First-principles data

Q: What does r²SCAN give for Cu1 O3 P1 (P212121)?
A: The net magnetic moment is 0.00 μB per atom.

Task: estimate the r²SCAN result for Ca1 Li2 Nb4 O8 (P2/m).
Answer: bulk modulus 165 GPa

Q: What does HSE06 give for Li1 Te2 Tl1 (I-42d)?
A: The theoretical least direct gap is 1.37 eV.

Q: What does r²SCAN give for the (111) surface of As8 Be2 Ga3 In1 Sn2 (P2) (remark: may be polar)?
A: The surface energy is 0.85 J/m².